First-principles data

La2MnPt3Si4 (P-4m2) by r²SCAN => shear modulus 64.5 GPa, elastic modulus 167 GPa, Poisson's ratio 0.29, ρ 9.33 g cm⁻³, bulk modulus of elasticity 133 GPa, universal elastic anisotropy index 0.32